Calculated properties

When an O atom (bonded to 1 In, 2 Ga and 1 Zn; 2.47 Å from the defect) at an O vacancy with one H 2.6 Å away (charge -1; as H on metal; the missing O was bonded to 1 In, 1 Ga and 1 Zn; the metals nearest to the vacant site are In at 1.5 Å, Ga at 1.6 Å, Ga at 2.6 Å, Ga at 3.5 Å and Ga at 3.6 Å) in amorphous InGaZnO$_4$ is calculated with r2SCAN (remark: such values missed their lab check; a learned potential made the glass; the structure isn't a minimum in HSE06; metals trap two of the electrons, and in HSE06 such forms are almost never as stable as charge +1), the C_Q(¹⁷O) is 1.81 MHz and the EFG tensor asymmetry is 0.85.

When an O atom (bonded to 2 Ga and 1 Zn at 1.81 to 1.95 Å) (the lower in coupling of 2 such) in amorphous Ga-Zn oxide (Ga:Zn = 1:1) (defect-free, quenched sample 7) is calculated with r2SCAN (remark: such values missed their lab check; a learned potential made the glass), the C_Q(¹⁷O) is 4.27 MHz and the EFG tensor asymmetry is 0.37.

When an O atom (bonded to 2 Ga and 1 Zn; 3.07 Å from the defect) at an O vacancy holding two H (charge +2; as one H on metal and a hydroxyl; the missing O was bonded to 3 Ga and 1 Zn; nearest metals Ga at 1.8 Å, Ga at 2.0 Å, Ga at 2.4 Å, Zn at 2.7 Å and Ga at 3.5 Å) in non-crystalline In–Ga–Zn oxide with [In]:[Ga]:[Zn] = 1:4:1 is calculated with HSE06 on r2SCAN geometries (remark: such values missed their lab check; a learned potential made the glass), the C_Q(¹⁷O) is 6.05 MHz.

We ran LAK on r2SCAN geometries on an O atom (bonded to 3 In and 1 Ga; 2.85 Å from the defect) at an O vacancy holding one H (charge -1; as H on metal; the missing O was bonded to 3 In and 1 Ga; nearest metals Ga at 1.7 Å, In at 1.9 Å, In at 2.4 Å, In at 2.5 Å and In at 3.6 Å) in amorphous In-Ga oxide (In:Ga = 3:1) (remark: such values missed their lab check; a learned potential made the glass; it may ionize in a larger cell; metals trap two of the electrons, and in HSE06 such forms are almost never as stable as charge +1; the sign means little, as η is near 1) and found that its C_Q(¹⁷O) is -2.46 MHz.

We ran r2SCAN on an O atom (neighbours Ga at 1.87 Å (which has 5 O), Ga at 1.95 Å (6 O), Ga at 1.98 Å (5 O), Ga at 2.34 Å (4 O); 3.74 Å from the defect) at an O vacancy (charge 0; the missing O was bonded to 3 Ga; nearest metals Ga at 1.5 Å, Ga at 1.6 Å, Ga at 2.2 Å, Ga at 3.1 Å and Zn at 3.5 Å) in Ga-Zn-O in the amorphous phase (Ga:Zn at. ratio 5:1) (remark: such values missed their lab check; a learned potential made the glass) and found that its C_Q(¹⁷O) is -1.47 MHz and its EFG tensor asymmetry is 0.72.

When an O atom (bonded to 1 In and 3 Zn; 3.31 Å from the defect) at interstitial H (charge +1; as a hydroxyl; nearest metals Zn at 2.2 Å, In at 2.5 Å, In at 2.7 Å, Zn at 2.8 Å and Zn at 2.9 Å) in amorphous In-Zn oxide (In:Zn = 1:2) is calculated with r2SCAN (remark: such values missed their lab check; a learned potential made the glass), the C_Q(¹⁷O) is -1.58 MHz and the EFG tensor asymmetry is 0.16.

We ran LAK on r2SCAN geometries on an O atom (bonded to 1 Ga and 3 Zn; 3.76 Å from the defect) at interstitial H (charge -1; as a hydroxyl; nearest metals Zn at 2.4 Å, Zn at 2.4 Å, Zn at 2.5 Å, Ga at 2.6 Å and Zn at 2.8 Å) in Ga-Zn-O in the amorphous phase (Ga:Zn at. ratio 1:5) (remark: such values missed their lab check; a learned potential made the glass; metals trap two of the electrons, and in HSE06 such forms are almost never as stable as charge +1; the sign means little, as η is near 1) and found that its C_Q(¹⁷O) is -2.87 MHz.

When an O atom (bonded to 2 In and 1 Zn at 1.93 to 2.11 Å) in non-crystalline In–Ga–Zn oxide with [In]:[Ga]:[Zn] = 3:1:1 (defect-free, quenched sample 8) is calculated with HSE06 on r2SCAN geometries (remark: such values missed their lab check; a learned potential made the glass), the C_Q(¹⁷O) is 4.31 MHz.

When an O atom (bonded to 2 In and 2 Ga at 1.92 to 2.30 Å) in non-crystalline In–Ga–Zn oxide with [In]:[Ga]:[Zn] = 3:2:1 (defect-free, quenched sample 8) is calculated with r2SCAN (remark: such values missed their lab check; a learned potential made the glass), the C_Q(¹⁷O) is 3.31 MHz and the EFG tensor asymmetry is 0.74.

When an O atom (bonded to 2 In and 1 Ga; 2.51 Å from the defect) at interstitial H (charge +1; as a hydroxyl; nearest metals Ga at 2.4 Å, Ga at 2.7 Å, Ga at 2.7 Å, Ga at 3.4 Å and In at 3.5 Å) in amorphous In-Ga-Zn oxide (In:Ga:Zn = 2:3:1) is calculated with HSE06 on r2SCAN geometries (remark: such values missed their lab check; a learned potential made the glass), the C_Q(¹⁷O) is 6.63 MHz.

When an O atom (bonded to 3 Ga at 1.87 to 2.27 Å) in In-Ga-O in the amorphous phase (In:Ga at. ratio 1:5) (defect-free, quenched sample 7) is calculated with r2SCAN (remark: such values missed their lab check; a learned potential made the glass), the C_Q(¹⁷O) is 5.80 MHz and the EFG tensor asymmetry is 0.39.

We ran r2SCAN on an O atom (bonded to 2 In and 1 Ga; 3.97 Å from the defect) at interstitial H (charge -1; as H on metal; nearest metals In at 1.8 Å, In at 1.9 Å, Ga at 2.6 Å, Ga at 3.0 Å and Ga at 3.1 Å) in In-Ga-O in the amorphous phase (In:Ga at. ratio 1:2) (remark: such values missed their lab check; a learned potential made the glass; usually not the lowest form at this charge; includes a lasting rearrangement of the glass) and found that its C_Q(¹⁷O) is 3.30 MHz and its EFG tensor asymmetry is 0.58.

When an O atom (bonded to 4 In at 2.11 to 2.30 Å) in In-Zn-O in the amorphous phase (In:Zn at. ratio 2:1) (defect-free, quenched sample 3) is calculated with r2SCAN (remark: such values missed their lab check; a learned potential made the glass), the C_Q(¹⁷O) is 1.94 MHz and the EFG tensor asymmetry is 0.14.

When an O atom (bonded to 1 In and 3 Zn at 1.97 to 2.15 Å) in In-Zn-O in the amorphous phase (In:Zn at. ratio 1:5) (defect-free, quenched sample 5) is calculated with HSE06 on r2SCAN geometries (remark: such values missed their lab check; a learned potential made the glass), the C_Q(¹⁷O) is -2.06 MHz.

We ran HSE06 on r2SCAN geometries on an O atom (bonded to 4 In; 3.47 Å from the defect) at interstitial H (charge -1; as a hydroxyl; nearest metals In at 2.6 Å, In at 2.7 Å, In at 2.7 Å, In at 2.7 Å and In at 2.9 Å) in amorphous In2O3 (remark: such values missed their lab check; a learned potential made the glass; it may ionize in a larger cell; metals trap two of the electrons, and in HSE06 such forms are almost never as stable as charge +1) and found that its C_Q(¹⁷O) is -1.42 MHz.

We ran r2SCAN on an O atom (bonded to 3 Ga; 3.27 Å from the defect) at an O vacancy holding one H (charge -1; as H on metal; the missing O was bonded to 3 Ga; nearest metals Ga at 1.5 Å, Ga at 1.7 Å, Ga at 2.0 Å, Ga at 3.1 Å and Ga at 3.3 Å) in amorphous Ga$_2$O$_3$ (remark: such values missed their lab check; a learned potential made the glass; metals trap two of the electrons) and found that its C_Q(¹⁷O) is 6.47 MHz and its EFG tensor asymmetry is 0.10.